{"compound": "YPt3(111)/ScAlN2(100) [wurtzite (11-20)]", "method": "r2SCAN+rVV10", "remark": "this method failed a lab check: work of separation", "work of separation [J/m2]": 2.33}
{"compound": "Pt3Ge2(100)/tantalum dioxide (100)", "method": "r2SCAN+rVV10", "work of separation [J/m2]": 1.64, "shortest nearest-neighbour distance across the interface [Å]": 2.27, "ΔΦ (film relative to the substrate) [eV]": 0.61}
{"compound": "BaNbO3(110)/copper gallium diselenide (110)", "method": "r2SCAN+rVV10", "remark": "this method failed a lab check: work of separation", "work of separation [J/m2]": 1.09}
{"compound": "magnesium ditelluride (110)/AlInP2(100) [zincblende (110)]", "method": "r2SCAN+rVV10", "work of separation [J/m2]": 0.68, "shortest nearest-neighbour distance across the interface [Å]": 2.66, "interfacial dipole [eV]": -0.40}
{"compound": "F-43m InP(100) on I-42m Cu2ZnSiTe4(001)", "method": "r2SCAN+rVV10", "work of separation [J/m2]": 1.37, "shortest nearest-neighbour distance across the interface [Å]": 2.25, "interfacial dipole [eV]": 0.61}
{"compound": "CaMg2Sb2(0001)/calcium magnesium nitride (0001)", "method": "r2SCAN+rVV10", "work of separation [J/m2]": 0.91, "shortest nearest-neighbour distance across the interface [Å]": 2.13, "interfacial dipole [eV]": 1.06}
{"compound": "indium phosphide (110)/lead chloride (100)", "method": "r2SCAN+rVV10", "work of separation [J/m2]": 0.59, "shortest nearest-neighbour distance across the interface [Å]": 2.58, "interfacial dipole [eV]": -0.52}
{"compound": "Fe(110) on LiNbO3(11−20) (lithium niobate structure)", "method": "r2SCAN+rVV10", "remark": "this method failed a lab check: a work of adhesion's change between two substrates", "work of separation [J/m2]": 1.86, "work of adhesion Wad (at most 2γ_metal) [J/m2]": 1.86, "Young contact angle θY [degrees]": 110}
{"compound": "hafnium digermanide (010)/strontium pyroborate (001)", "method": "r2SCAN+rVV10", "remark": "this method failed a lab check: work of separation", "work of separation [J/m2]": 1.13}
{"compound": "YRh2(110)/aluminum phosphide (110)", "method": "r2SCAN+rVV10", "remark": "this method failed a lab check: work of separation", "work of separation [J/m2]": 2.81}
{"compound": "silicon(110)/Cu2SiSe3(010)", "method": "r2SCAN+rVV10", "work of separation [J/m2]": 2.16, "shortest nearest-neighbour distance across the interface [Å]": 2.23, "interfacial dipole [eV]": 0.06}
{"compound": "neodymium(0001)/rubidium bromide (100)", "method": "r2SCAN+rVV10", "remark": "this method failed a lab check: work of separation", "work of separation [J/m2]": 0.37}
{"compound": "dysprosium oxide (110)/lithium peroxide (11-20)", "method": "r2SCAN+rVV10", "work of separation [J/m2]": 1.53, "shortest nearest-neighbour distance across the interface [Å]": 1.82, "interfacial dipole [eV]": -0.08}
{"compound": "thulium oxysulfide (01-11)/disilicon dinitride oxide (110)", "method": "r2SCAN+rVV10", "work of separation [J/m2]": 1.67, "shortest nearest-neighbour distance across the interface [Å]": 1.65, "interfacial dipole [eV]": -1.71}
{"compound": "vanadium(110)/dititanium nitride (101) (anti-rutile structure)", "method": "r2SCAN+rVV10", "work of separation [J/m2]": 3.99, "work of adhesion Wad (at most 2γ_metal) [J/m2]": 3.99, "Young contact angle θY [degrees]": 69, "separation between the metal and substrate slabs [Å]": 1.70}
{"compound": "tungsten disilicide (001)/barium telluride (100)", "method": "r2SCAN+rVV10", "remark": "this method failed a lab check: work of separation", "work of separation [J/m2]": 0.89}
{"compound": "Pnma Ni2Si(001) on Pm-3m Cu3Au(100)", "method": "r2SCAN+rVV10", "work of separation [J/m2]": 3.60, "shortest nearest-neighbour distance across the interface [Å]": 2.26, "ΔΦ (film relative to the substrate) [eV]": 0.14}
{"compound": "P42/mnm ZnF2(100) on P-4m2 Ga2AsP(100) [zincblende (110)]", "method": "r2SCAN+rVV10", "work of separation [J/m2]": 1.00, "shortest nearest-neighbour distance across the interface [Å]": 1.90, "interfacial dipole [eV]": 0.97}
{"compound": "zinc(0001)/Mo-terminated molybdenum diboride (0001) (rhombohedral molybdenum diboride structure)", "method": "r2SCAN+rVV10", "work of separation [J/m2]": 3.35, "work of adhesion Wad (at most 2γ_metal) [J/m2]": 1.15, "Young contact angle θY [degrees]": 0, "separation between the metal and substrate slabs [Å]": 2.24}
{"compound": "tantalum(110)/lithium phosphate (010) (lithiophosphate structure)", "method": "r2SCAN+rVV10", "remark": "this method failed its lab check", "work of separation [J/m2]": 0.87, "work of adhesion Wad (at most 2γ_metal) [J/m2]": 0.87, "Young contact angle θY [degrees]": 134}
{"compound": "hexagonal niobium nitride (10-10)/hafnium triselenide (001)", "method": "r2SCAN+rVV10", "remark": "this method failed a lab check: work of separation", "work of separation [J/m2]": 0.38}
{"compound": "P21/m Ir4Si5(100) on Fm-3m SrTe(100)", "method": "r2SCAN+rVV10", "remark": "this method failed a lab check: work of separation", "work of separation [J/m2]": 0.83}
{"compound": "tin telluride (100)/germanium monosulfide (100)", "method": "r2SCAN+rVV10", "work of separation [J/m2]": 0.44, "shortest nearest-neighbour distance across the interface [Å]": 3.40, "interfacial dipole [eV]": 0.00}
{"compound": "magnesium orthogermanate (111)/calcium metaniobate (100)", "method": "r2SCAN+rVV10", "work of separation [J/m2]": 2.60, "shortest nearest-neighbour distance across the interface [Å]": 2.00, "interfacial dipole [eV]": 3.15}